crystal & space group & case & functional & remark & surface formation energy [J/m^2] \\
\hline
barium copper phosphide (BaCu2P2) & I4/mmm & (101) facet, film thickness 11.3 Å & MACE-MPA-0 (machine-learned potential) & - & 0.54 \\
barium gold zinc silicide (BaAuZn2Si) & I4mm & (100) facet, film thickness 4.4 Å & HSE & doubtful: it includes the strain energy of another functional's geometry & 0.81 \\
lanthanum lutetium aluminum oxide (LaLu2AlO6) & Pmn2_1 & (010) facet, film thickness 11.1 Å & HISS & doubtful: it includes the strain energy of another functional's geometry & 0.94 \\
potassium iridium bromide (K2IrBr6) & C2/m & (001) facet, film thickness 17.8 Å & DFT-LDA & doubtful: it includes the strain energy of another functional's geometry & 0.19 \\
BaAu2GaSi & P4/nmm & (100) surface, 9.1 Å film & HSE & doubtful: it includes the strain energy of another functional's geometry & 0.75 \\
FeBi2F8 & C2/m & (010) surface, 3.7 Å film & GGA-PBEsol & - & 0.35 \\
Ti2CSb(11-20) surface & P6_3/mmc & film thickness 8.0 Å & HSE & doubtful: it includes the strain energy of another functional's geometry & 1.72 \\
titanium niobium carbide (TiNbC) & R3m & (11-20) facet, film thickness 6.2 Å & AM05 & doubtful: it includes the strain energy of another functional's geometry & 3.33 \\
Sc2ZrAl5 intermetallic & I4/mmm & (100) facet, film thickness 4.1 Å & SevenNet-0 (machine-learned potential) & - & 1.49 \\
Sc2Cu2Zn intermetallic & P4/mbm & (100) facet, film thickness 10.5 Å & GGA-PBEsol & - & 1.55 \\
In4AlAs3Sb2(11-20) surface & R3m & film thickness 4.4 Å & optPBE-vdW & doubtful: it includes the strain energy of another functional's geometry & 0.41 \\
strontium tin phosphide (Sr4SnP) & P4/mmm & (101) facet, film thickness 8.7 Å & MS-B86bl & doubtful: it includes the strain energy of another functional's geometry & 0.36 \\